Calculated properties

Within HSE06 on r2SCAN+rVV10 geometries, monoclinic HfO₂ of space group P21/c doped with Nb at a 6.25% cation-site fraction and N at a 3.12% anion-site fraction (zero stress, one Hf₃₀Nb₂O₆₂N₂ special quasirandom structure (SQS)) (remark: not checked against measurements) is found to have a highest filled level relative to the polar Pca21 phase's (aligned at the anions) of -0.08 eV and a lowest empty level relative to the polar Pca21 phase's (aligned at the anions) of -0.12 eV.
Within HSE06 on r2SCAN+rVV10 geometries, tetragonal (P42/nmc) ZrO2 with La on 3.12% of the cation sites, Y on 3.12% of the cation sites and compensating vacancies on 1.56% of the O sites (stress-free, one quasi-random Zr30LaYO63 cell) (remark: not checked against measurements) is found to have a highest filled level relative to the polar Pca21 phase's (aligned at the anions) of -0.11 eV and a lowest empty level relative to the polar Pca21 phase's (aligned at the anions) of 0.65 eV.
Y/Ta co-doped tetragonal Hf₀.₅Zr₀.₅O₂ (P42/nmc) with 12.5% Y and 12.5% Ta on the cation sites (zero stress, one Hf₁₂Zr₁₂Y₄Ta₄O₆₄ special quasirandom structure (SQS)) was studied in HSE06 on r2SCAN+rVV10 geometries (remark: not checked against measurements), where its highest filled level relative to the polar Pca21 phase's (aligned at the anions) equals -0.11 eV and its lowest empty level relative to the polar Pca21 phase's (aligned at the anions) equals 0.13 eV.
ZrO₂:Te (6.25 cat%) in the monoclinic P21/c phase (zero stress, one Zr₃₀Te₂O₆₄ special quasirandom structure (SQS)) was studied in HSE06 on r2SCAN+rVV10 geometries (remark: not checked against measurements), where its highest filled level relative to the polar Pca21 phase's (aligned at the anions) equals -0.10 eV and its lowest empty level relative to the polar Pca21 phase's (aligned at the anions) equals -0.25 eV.
Within HSE06 on r2SCAN+rVV10 geometries, HfO₂ + 3.12 at.% Sr (cation basis), orthorhombic Pbca, antipolar, with 1.56% of O sites empty to balance the dopant charge (zero stress, one Hf₃₁SrO₆₃ special quasirandom structure (SQS)) (remark: not checked against measurements) is found to have a highest filled level relative to the polar Pca21 phase's (aligned at the anions) of -0.08 eV and a lowest empty level relative to the polar Pca21 phase's (aligned at the anions) of 0.55 eV.
non-polar orthorhombic (Pbcn) HfO2 with uncompensated vacancies on 3.12% of the O sites (Hf₃₂O₆₂ periodic cell, no epitaxial constraint, relaxed lattice) was studied in HSE06 on r2SCAN+rVV10 geometries (remark: not checked against measurements), where its highest filled level relative to the polar Pca21 phase's (aligned at the anions) equals 0.17 eV and its lowest empty level relative to the polar Pca21 phase's (aligned at the anions) equals -0.03 eV.
(La, Si)-codoped Hf₀.₅Zr₀.₅O₂ in the antipolar Pbca structure (6.25% and 3.12% cation substitution, respectively, with compensating vacancies at 1.56% of O sites) (zero stress, one Zr₁₅Hf₁₄La₂SiO₆₃ special quasirandom structure (SQS)) was studied in HSE06 on r2SCAN+rVV10 geometries (remark: not checked against measurements), where its highest filled level relative to the polar Pca21 phase's (aligned at the anions) equals -0.09 eV and its lowest empty level relative to the polar Pca21 phase's (aligned at the anions) equals -0.22 eV.
tetragonal (P42/nmc) ZrO₂ doped with Ge on 6.25% of the cation sites, plus uncompensated vacancies on 3.12% of the O sites (zero stress, one Zr₃₀Ge₂O₆₂ special quasirandom structure (SQS)) was studied in HSE06 on r2SCAN+rVV10 geometries (remark: not checked against measurements), where its highest filled level relative to the polar Pca21 phase's (aligned at the anions) equals 0.35 eV and its lowest empty level relative to the polar Pca21 phase's (aligned at the anions) equals 0.52 eV.
monoclinic (P21/c) ZrO2 with Si on 6.25% of the cation sites, with the dopants filling adjacent cation planes in turn, normal to the polar phase's b axis (stress-free, Zr30Si2O64 cell) was studied in HSE06 on r2SCAN+rVV10 geometries (remark: not checked against measurements; the monoclinic phase is strongly distorted), where its highest filled level relative to the polar Pca21 phase's (aligned at the anions) equals -0.03 eV and its lowest empty level relative to the polar Pca21 phase's (aligned at the anions) equals 0.03 eV.
monoclinic (P21/c) ZrO2 with Sb on 6.25% of the cation sites and compensating vacancies on 1.56% of the O sites (stress-free, one quasi-random Zr30Sb2O63 cell) was studied in HSE06 on r2SCAN+rVV10 geometries (remark: not checked against measurements), where its highest filled level relative to the polar Pca21 phase's (aligned at the anions) equals 0.06 eV and its lowest empty level relative to the polar Pca21 phase's (aligned at the anions) equals -0.18 eV.
monoclinic (P21/c) HfO₂ with Zr on 50% of cation sites, the dopants filling adjacent cation planes in turn, normal to the polar phase's b axis (Hf₁₆Zr₁₆O₆₄ periodic cell, no epitaxial constraint, relaxed lattice) was studied in HSE06 on r2SCAN+rVV10 geometries (remark: not checked against measurements), where its highest filled level relative to the polar Pca21 phase's (aligned at the anions) equals 0.02 eV and its lowest empty level relative to the polar Pca21 phase's (aligned at the anions) equals -0.34 eV.
HfO₂ + 6.25 at.% La (cation basis), orthorhombic Pbca, antipolar, with 1.56% of O sites empty to balance the dopant charge (zero stress, one Hf₃₀La₂O₆₃ special quasirandom structure (SQS)) was studied in HSE06 on r2SCAN+rVV10 geometries (remark: not checked against measurements), where its highest filled level relative to the polar Pca21 phase's (aligned at the anions) equals -0.03 eV and its lowest empty level relative to the polar Pca21 phase's (aligned at the anions) equals 0.07 eV.